First-principles data

We ran DFT (r2SCAN) on vacancy-mediated migration of Be in dipalladium silicide (Pd2Si) in P-62m (Pd-site substitutional–vacancy pair, vacancy also on the Pd site) (remark: not checked against measurements; the whole cell distorts, so it may depend on the cell's size; activation energies built on it missed their lab check) and found that its activation energy for migration within the (001) plane is 0.91 eV, its upper bound on the migration barrier for three-dimensional diffusion is 1.03 eV and its E_saddle,max (solute hops) − E_min (solute–vacancy pair) is 0.40 eV. When migration of the Be interstitial in TiTaN2 in I4_1/amd (ordered alloy) is calculated with RPBE on r2SCAN geometries (remark: not checked against measurements), the migration barrier E_m (∥ [100]) is 1.58 eV, the 3D migration barrier is 1.69 eV and the solution energy at the highest saddle point, relative to bulk Be is 5.25 eV.